Simulation summary

## trigonal MnS₂O₆F₂ (P3̄, no. 147), neutral Mn-on-S antisite, 33-site supercell, all Δμ = 0 relative to the elemental phases
rVV10 results
formation energy: -0.63 eV

## rhombohedral intermetallic Mg₄Au₂Sn (R3̄m, no. 166), neutral Mg-on-Au antisite, 28-site supercell, all Δμ = 0 relative to the elemental phases
PBEsol results
formation energy: 1.56 eV

## CdZnSe2 (C2), neutral Zn interstitial, 36-atom cell, from the pure elements
r2SCAN+D3(BJ)-ATM results
remark: doubtful: it includes the strain energy of another functional's geometry
formation energy: 2.36 eV

## cubic intermetallic VOs (Pm3̄m, no. 221), neutral Os monovacancy, Os-rich limit, 32-atom supercell
r2SCAN results
formation energy: 0.90 eV

## rhombohedral gallium aluminum antimonide GaAl₅Sb₆ (R3, no. 146), neutral Ga-on-Al antisite (site 2 of 3), 48-site supercell, all Δμ = 0 relative to the elemental phases
optB86b-vdW results
remark: doubtful: it includes the strain energy of another functional's geometry
formation energy: 0.10 eV

## monoclinic ordered Mg₀.₃₇₅Cd₀.₆₂₅S₀.₇₅Se₀.₂₅ (Cm, no. 8), neutral S monovacancy (site 6 of 6), 32-site supercell, all Δμ = 0 relative to the elemental phases
rev-vdW-DF2 results
remark: doubtful: it includes the strain energy of another functional's geometry
formation energy: 3.30 eV

## trigonal Hf₃Ta₂S₃Se₇ (P3m1, no. 156), neutral S monovacancy (site 1 of 3), 45-site supercell, all Δμ = 0 relative to the elemental phases
rVV10 results
formation energy: 2.96 eV

## anatase (TiO₂), neutral Ti monovacancy, O-rich limit, 30-atom supercell
r2SCAN results
formation energy: 6.53 eV

## trigonal barium scandium tantalum oxide Ba₃Sc₂TaO₉ (P3̄m1, no. 164), neutral Ba monovacancy (site 2 of 2), 30-site supercell, all Δμ = 0 relative to the elemental phases
HSE06 results
remark: doubtful: it includes the strain energy of another functional's geometry
formation energy: 10.89 eV

## trigonal WMo₂S₃Se₃ (P3m1, no. 156), neutral S-on-Mo antisite (next to 3 S and 3 Se), 36-site supercell, all Δμ = 0 relative to the elemental phases
rVV10 results
formation energy: 5.31 eV

## orthorhombic intermetallic Mg₅Zn₂In (Fmmm, no. 69), neutral O interstitial, 32-site supercell, all Δμ = 0 relative to the elemental phases
PBEsol results
formation energy: -4.20 eV

## hexagonal strontium lanthanum platinum phosphide SrLaPt₂P₂ (P6₃/mmc, no. 194), neutral La-on-Pt antisite, 48-site supercell, all Δμ = 0 relative to the elemental phases
SOGGA results
remark: doubtful: it includes the strain energy of another functional's geometry
formation energy: 1.95 eV

## tetragonal intermetallic SmCoIn₅ (P4/mmm, no. 123), neutral Co monovacancy, 28-site supercell, all Δμ = 0 relative to the elemental phases
SevenNet-l3i5 (machine-learned potential) results
remark: not the ground state
formation energy: 0.49 eV

## K2SiH6 (Fm-3m), neutral F interstitial, 36-atom cell, from the pure elements
HSE06 results
formation energy: -3.20 eV

## tetragonal intermetallic TaRuPt₂ (P4/mmm, no. 123), neutral Ta monovacancy, 32-site supercell, all Δμ = 0 relative to the elemental phases
HSE06 results
remark: doubtful: it includes the strain energy of another functional's geometry
formation energy: 3.88 eV

## tetragonal scandium rhodium platinum boride ScRh₂PtB (P4/mmm, no. 123), neutral Pt-on-Rh antisite, 30-site supercell, all Δμ = 0 relative to the elemental phases
r2SCAN+SOC results
remark: doubtful: it includes the strain energy of another functional's geometry
formation energy: 0.50 eV

## tetragonal calcium gallium antimonide Ca₄GaSb (P4/mmm, no. 123), neutral Ca monovacancy, 24-site supercell, all Δμ = 0 relative to the elemental phases
r2SCAN+SOC results
formation energy: 1.81 eV

## monoclinic ScGeSbTe₄ (Cm, no. 8), neutral Cu interstitial, 42-site supercell, all Δμ = 0 relative to the elemental phases
PET-OMat-S (machine-learned potential) results
formation energy: -0.08 eV

## haydeeite (MgH₆Cu₃O₆Cl₂), neutral Li interstitial, 36-site supercell, all Δμ = 0 relative to the elemental phases
PBEsol results
formation energy: -1.69 eV

## trigonal intermetallic Y₃RuAl₃Sn₂ (P31m, no. 157), neutral Y monovacancy, 27-site supercell, all Δμ = 0 relative to the elemental phases
HSE06 results
remark: doubtful: it includes the strain energy of another functional's geometry
formation energy: 4.04 eV

## tetragonal intermetallic Ba₂MgAg₃Zn₄ (P4̄m2, no. 115), neutral Ag-on-Zn antisite (site 2 of 3), 30-site supercell, all Δμ = 0 relative to the elemental phases
r2SCAN results
remark: doubtful: the cells may differ in a second way, such as a distortion that only some of them made, so their differences needn't come from the stated change
formation energy: -0.04 eV

## monoclinic SrZnB₂O₅ (C2, no. 5), neutral Zn self-interstitial, 27-site supercell, all Δμ = 0 relative to the elemental phases
TM results
remark: doubtful: it includes the strain energy of another functional's geometry
formation energy: 2.31 eV

## tetragonal intermetallic Ca₃Y (P4/nmm, no. 129), neutral Ca monovacancy (site 2 of 3), Ca-rich limit, 32-atom supercell
r2SCAN results
formation energy: 1.48 eV

## orthorhombic Ag₃SiTe₄ (Pmn2₁, no. 31), neutral Ag monovacancy (site 1 of 2), 32-site supercell, all Δμ = 0 relative to the elemental phases
HSE06 results
remark: doubtful: it includes the strain energy of another functional's geometry
formation energy: 0.95 eV